Hf5Ti3C2N4 [P1] by GGA-PBEsol => formation energy -1.36 eV atom⁻¹
ordered Sr1.5Ca1.5Ga2P4 [C2] by GGA-PBEsol => formation energy -0.89 eV atom⁻¹